Computed values

compound; case; method; remark; ground-state IAO charge of Si [e]
nitrogen-containing SiO2 on the ±(0001) surfaces of 4H-SiC; "Si atom (bonded to 1 N at 1.76 Å and 3 C at 1.87 to 1.91 Å; 0.7 Å into the 4H-SiC from the interface at the Si face (0001) of 4H-SiC) in a stack"; DFT-HSE06; one small model of the interface; 1.16
SiO2 on Si(110); "Si atom (bonded to 3 Si at 2.29 to 2.33 Å; 0.0 Å from the defect's centre; 0.9 Å into the Si from the interface) at a Si dangling bond (backed by three Si, a centre of the Pb family) (charge 0; spin moment 1 μB; 0.9 Å into the Si from the interface) in a stack"; DFT-HSE06; one small model of the interface; -0.12
HfO2/SiO2 on Si(001) (model 2); "Si atom (bonded to 1 O at 1.65 Å and 2 Si at 2.33 Å; 0.0 Å from the defect's centre; 0.6 Å into the Si from the Si/SiO2 interface at the channel's lower face) at a Si dangling bond (backed by two Si and one O) (charge 0; spin moment 1 μB; 0.6 Å into the Si from the Si/SiO2 interface at the channel's lower face) in a stack"; DFT-HSE06; one small model of the interface; 0.54